Simulation summary

According to SevenNet-0 (machine-learned potential), Al1 As1 Bi1 In1 (space group Pm) has a Hill shear modulus of 12.53 GPa, a Hill-averaged Young's modulus of 34.16 GPa, a Poisson's ratio from the Hill-averaged bulk and shear moduli of 0.364, a longitudinal wave speed c_L in a polycrystal of 3.205 km s⁻¹, a transverse sound velocity v_t of the polycrystalline aggregate of 1.483 km s⁻¹ and an elastic-constant Debye temperature T_D of 158.3 K.
At the r²SCAN level, As1 Cd2 H1 (space group P4/mmm) shows a min. optical phonon freq. at Γ (imag. as negative) of -32.01 cm^-1.